First-principles data

BiScO₃ (space group R3c, No. 161) / HSE / calculated least direct gap: 4.36 eV
BaBe2N2 (space group I4/mcm) / HSE / calculated least direct gap: 2.38 eV
Na₃VTe₄ (space group I4̄3m, No. 217) / HSE / calculated least direct gap: 0.82 eV
AgMgAuO₄ (space group Imma, No. 74) / r²SCAN / calculated least direct gap: 1.28 eV
CsHg₂ScCl₆ (space group C2/m, No. 12) / HSE / calculated least direct gap: 3.60 eV
Cd₂Re₂O₉ (space group P1, No. 1) / r²SCAN / calculated least direct gap: 2.49 eV
Sr₇ClF₁₃ (space group P6̄, No. 174) / HSE / calculated least direct gap: 7.91 eV
SrAu₂O₄ (space group I4₁/a, No. 88) / r²SCAN / calculated least direct gap: 1.98 eV